a-In-Ga-O (cation ratio In:Ga = 1:1), Ga atom (bonded to 5 O at 1.80 to 2.21 Å), quenched structure 4, no defects by r2SCAN (remark: such values missed their lab check; a learned potential made the glass) → ⁷¹Ga C_Q 26.9 MHz, quadrupolar asymmetry parameter η_Q 0.42
a-InGaZnO4 (cooling rate 3 K/ps), O atom (bonded to 1 Ga and 2 Zn; 2.77 Å from the defect) at an O vacancy holding two H (charge 0; as two H on metals; the missing O was bonded to 3 In and 1 Zn; nearest metals Zn at 1.9 Å, In at 2.2 Å, In at 2.2 Å, In at 2.3 Å and Ga at 3.1 Å) by HSE06 on r2SCAN geometries (remark: such values missed their lab check; a learned potential made the glass) → ¹⁷O C_Q 4.98 MHz
slab model of the monoclinic ZrO2 (001) surface (P21/c, free-standing, 6 cation layers), HCl coverage of 1 per 27 Å² on each side by r2SCAN+rVV10 (remark: not checked against measurements; sensitive to the arrangement of H; the k-mesh can miss a band edge) → IP (surface with the higher vacuum level) 7.34 eV, ionization energy of the surface with the lower vacuum level 7.31 eV, E_EA on the high-vacuum-level side of the film 3.44 eV, E_EA on the low-vacuum-level side of the slab 3.40 eV, calculated E_gap (counting any surface states) 3.90 eV
Ir in Fm-3m, free-standing 0.77 nm thick (100) film, 4 atomic layers, with 6.7 F atoms/nm² adsorbed in an ordered layer on the top face, 300 K, current along [001] by PBEsol + non-self-consistent spin-orbit coupling on rescaled r2SCAN geometries (remark: not checked against measurements) → conductance per unit width in the ballistic limit (Fermi energy shifted by -0.2 eV) 13.5 G₀/nm, conductance per unit width in the ballistic limit (Fermi energy shifted by -0.1 eV) 13.1 G₀/nm, conductance per unit width in the ballistic limit (Fermi energy shifted by +0.1 eV) 13.1 G₀/nm, conductance per unit width in the ballistic limit (Fermi energy shifted by +0.2 eV) 11.8 G₀/nm